1. phosphorus substituting for a threefold-coordinated silicon atom bonded to three nitrogen atoms close to the interface of SiO₂ on Si₃N₄, 6.8 Å into the amorphous Si3N4 from interface 1: HISS (remark: one site in one model; not checked against measurements) passivation reaction energy (negative if exothermic) exchanging atoms with black P and Si (Fermi level at mid-gap of amorphous Si3N4) 2.16 eV
2. monoclinic ZrO2 [P21/c], Re on Zr's site, net spin 0 μB at charge +3 and 1 μB at charge +2: DD-r²SCAN (remark: the host also self-traps holes; such values missed their lab check) emission FWHM at 0 K for hole capture in charge state +2 0.51 eV